Calculated properties

* TiN(111), with a full layer of O in the places of the next N, and H on one O in three, O atom (bonded to Ru) of intact adsorbed RuO4, coverage 1.08 per nm²: r2SCAN ΔSCF on r2SCAN+rVV10 geometries (remark: not checked against measurements; an idealized termination; partly dissociated, with a bond stretched by over 18%; a bond of the surface opens) initial-state contribution to the O 1s core-level shift relative to O bonded to Ru in gas-phase RuO4, with the work function of the adsorbate-free surface added -2.25 eV
* amorphous SiO2 on amorphous InGaZnO4 (model 2), O atom (bonded to 1 H at 0.97 Å and 2 Ga at 1.95 Å; bonded to the added H; 4.1 Å into the amorphous InGaZnO4 from the interface) at N on O's site with added H (charge +4; spin moment 2 μB; 2.6 Å into the amorphous InGaZnO4 from the interface) in a stack: PBEsol ΔSCF on HSE06 geometries (remark: atoms' shifts narrowly missed their lab check; one small model of the interface; includes a wider rearrangement of the stack) initial-state component of the O 1s CLS vs. the same atom in the defect-free cell 1.57 eV, final-state term of ΔEB(O 1s) relative to the same atom in the defect-free model 0.80 eV
* bare AlN(10-10), O atom (bonded to C) of intact adsorbed CO, coverage 1.08 per nm²: r2SCAN ΔSCF on r2SCAN+rVV10 geometries (remark: not checked against measurements) ΔBE_initial(O 1s) vs. O bonded to C in CO(g) 0.44 eV
* amorphous SiO2 with 4.1 Si-CH3 per nm², surface O atom (bonded to Si, and to O of the adsorbate; 1.5 Å below the adsorbate-free surface's top heavy atom) beside adsorbed atomic O, coverage 0.69 per nm²: r2SCAN ΔSCF on r2SCAN+rVV10 geometries (remark: its lab check passed, but had no case like this; one small patch, and a learned potential made the glass; at best metastable, as a reacted form is lower; a bond of the surface opens) initial-state contribution to the O 1s core-level shift relative to the substrate peak 1.16 eV
* polar-face SiO2/4H-SiC interface model 4, O atom (bonded to 2 Si at 1.64 Å with an angle of 131°; 3.1 Å from the defect's centre; 0.9 Å into the amorphous SiO2 from the interface at the Si face (0001) of 4H-SiC) at a regular C-C bond with added H (charge 0; spin moment 1 μB; 1.0 Å into the 4H-SiC from the interface at the Si face (0001) of 4H-SiC) in a stack: PBEsol ΔSCF on HSE06 geometries (remark: atoms' shifts narrowly missed their lab check; one small model of the interface; the passivant doesn't stay bonded at the defect; the named bond stays whole, and another breaks) initial-state component of the O 1s CLS vs. the same atom in the defect-free cell 0.04 eV, final-state term of ΔEB(O 1s) relative to the same atom in the defect-free model 0.00 eV
* hexagonal La2O3(0001) hydroxylated to 10.0 OH groups/nm², surface O atom (bonded to 3 La, and to Mo of the adsorbate; 0.7 Å below the adsorbate-free surface's top heavy atom) beside the adsorbed product of the step O-H* + MoO2Cl2 → O-MoO2Cl* + HCl, at a coverage of 0.83/nm²: r2SCAN ΔSCF on r2SCAN+rVV10 geometries (remark: its lab check passed, but had no case like this; one of several forms of this termination; the surface is metastable, as it has a lower form; the substrate's O line converged slowly; the product may have lower forms) initial-state contribution to the O 1s core-level shift relative to the substrate peak 1.82 eV
* bare GaAs(110), O atom (bonded to H and C; donating an H bond to O) of intact adsorbed acetylacetone (enol), coverage 0.74 per nm²: r2SCAN ΔSCF on r2SCAN+rVV10 geometries (remark: not checked against measurements) initial-state part of the O 1s shift (relative to O bonded to H and C in gaseous Hacac) 1.74 eV
* hydroxylated anatase TiO2(001) at a terminal OH coverage of 4.7 nm⁻², O atom (in C9H21O6Ti; bonded to 2 O) of the adsorbed product of the step O-Ti(OiPr)3* + O3 → O-Ti(OiPr)2(OCMe2-OOOH)* (earlier: Ti(OiPr)4 binds at O-H and loses OiPr as iPrOH), at a coverage of 0.78/nm²: r2SCAN ΔSCF on r2SCAN+rVV10 geometries (remark: its lab check passed, but had no case like this; the real surface's full reconstruction is left out; the product may have lower forms) initial-state contribution to the O 1s core-level shift relative to the substrate peak 2.76 eV
* pristine (0001) facet of α-phase Al2O3, surface O atom (bonded to 2 Al, and to W of the adsorbate; 0.6 Å above the adsorbate-free surface's top heavy atom) beside intact adsorbed WF6, at a coverage of 0.73/nm²: r2SCAN ΔSCF on r2SCAN+rVV10 geometries (remark: its lab check passed, but had no case like this; partly dissociated, with a bond stretched by over 18%; at best metastable, as a reacted form is lower; a bond of the surface opens) initial-state contribution to the O 1s core-level shift relative to the substrate peak 2.31 eV
* amorphous InGaZnO4 with 6.9 OH per nm², O atom (bonded to 2 O) of intact adsorbed O3, coverage 0.86 per nm²: r2SCAN ΔSCF on r2SCAN+rVV10 geometries (remark: its lab check passed, but had no case like this; one small patch, and a learned potential made the glass; the surface is metastable, as it has a lower form; a bond of the surface opens) initial-state contribution to the O 1s core-level shift relative to the substrate peak 4.14 eV
* clean (-111) face of HfO2 in the monoclinic phase, surface O atom (bonded to 3 Hf, and to Mo of the adsorbate; 0.3 Å below the adsorbate-free surface's top heavy atom) beside intact adsorbed MoF6, at a coverage of 0.76/nm²: r2SCAN ΔSCF on r2SCAN+rVV10 geometries (remark: its lab check passed, but had no case like this; at best metastable, as a reacted form is lower) initial-state contribution to the O 1s core-level shift relative to the substrate peak 1.84 eV
* silicon, complex of Te at a substitutional site and interstitial O (Te_Si–O_i), charge 0, atom: O with 2 Si at 1.60 to 1.63 Å, part of the defect: r2SCAN ΔSCF (remark: such values missed their lab check; one k-point can split like atoms by about 0.3 eV) initial-state contribution to the O 1s core-level shift relative to interstitial O in charge state 0 0.43 eV
* adsorbate-free W (110) facet, O atom (bonded to C; one of 3 alike) of intact adsorbed Mo(CO)6, at a coverage of 0.88/nm²: r2SCAN ΔSCF on r2SCAN+rVV10 geometries (remark: not checked against measurements; at best metastable, as a reacted form is lower) initial-state part of the O 1s shift (relative to O bonded to C in gaseous hexacarbonylmolybdenum, after adding the adsorbate-free surface's work function) 0.31 eV
* adsorbate-free Mo (110) facet, O atom (bonded to C; one of 3 alike) of intact adsorbed Mo(CO)6, at a coverage of 0.89/nm²: r2SCAN ΔSCF on r2SCAN+rVV10 geometries (remark: not checked against measurements; partly dissociated, with a bond stretched by over 18%) initial-state part of the O 1s shift (relative to O bonded to C in gaseous hexacarbonylmolybdenum, after adding the adsorbate-free surface's work function) -0.35 eV
* rutile tin dioxide, Os substituting for Sn (OsSn), charge +2, atom: O with 1 Os at 1.87 Å and 2 Sn at 2.25 Å, 1.9 Å from the defect: r2SCAN ΔSCF (remark: such values missed their lab check) initial-state contribution to the O 1s core-level shift relative to the perfect crystal 2.15 eV
* monoclinic HfO2(001) on amorphous SiO2, O atom (bonded to 1 Si at 1.61 Å and 2 Hf at 2.25 to 2.31 Å; 4.6 Å from the defect's centre; 0.2 Å into the monoclinic HfO2 from the interface) at an O vacancy with 2 La in place of 2 Hf beside it (charge -1; spin moment 1 μB; 0.9 Å into the monoclinic HfO2 from the interface) in a stack: PBEsol ΔSCF on HSE06 geometries (remark: atoms' shifts narrowly missed their lab check; one small model of the interface; includes a wider rearrangement of the stack) initial-state component of the O 1s CLS vs. the same atom in the defect-free cell -0.14 eV, final-state term of ΔEB(O 1s) relative to the same atom in the defect-free model -0.03 eV